DFT results

| Formula | Case | Functional | Minimum Ti–N bond length [Å] | Maximum Ti–N bond length [Å] | Distance from surface Ti to the bonded Cl atom of the adsorbate [Å] |
|---|---|---|---|---|---|
| clean TiN(100) slab | surface Ti atom (bonded to 5 N, and to Cl of the adsorbate; 0.1 Å above the adsorbate-free surface's top heavy atom) beside adsorbed atomic Cl, coverage = 0.86/nm2 | r²SCAN+rVV10 | 2.13 | 2.19 | 2.35 |